Simulation summary

We ran r²SCAN on Nb diffusion along the coincidence interface of Mo(110) with Ti-terminated TiN(111) (matched at 14:13 surface cells, rotated by 0.8°, TiN strained by 0.2% and -2.7%) (remark: this method missed its lab check; an idealized interface) and found that its relative energy of substitutional Nb, referenced to the most stable Nb state there is 0.00 eV and its energy of substitutional Nb paired with an Mo-site vacancy, relative to the lowest-energy Nb state there is 2.83 eV.